| Compound | Method | Initial-state Fe-C bond length for the ligand that is lost [Å] | Total WMBO to the leaving ligand | Σq_Bader over the atoms of the leaving ligand, reactant state [e] | non-ZPE-corrected dissociation energy to fragments in their unrelaxed geometries [kJ mol⁻¹] |
|---|---|---|---|---|---|
| the gas-phase reaction Fe(C2H4)(CO)4 → Fe(CO)4 + C2H4 | PBE0-D3(BJ) | 2.090 | 0.81 | -0.15 | 223 |